First-principles data

crystal  symmetry  case  method  remark  result
AgB₄FO₆  C2  (001) facet, outermost layer F, subsurface B, from the bulk band edges  r²SCAN  -  VBM depth below vacuum 7.6 eV
Ge3Te2Se  P-3m1  Se vacancy  HSE  further charges may be stable  (+2/0) CTL above the VBM 0.22 eV; (+2/0) CTL below the CBM 0.21 eV
titanium dioxide  -  O vacancy (V(O)) diffusion, rutile, q = +2  RPA+ on HSE06's orbitals  not checked against measurements  1NN hop barrier (d = 2.54 Å) 0.81 eV
copper germanium sulfide  Imm2  dilute P impurity  r²SCAN  it replaces S  enthalpy of solution at saturation -0.02 eV; volume change -0.9 Å³ per solute atom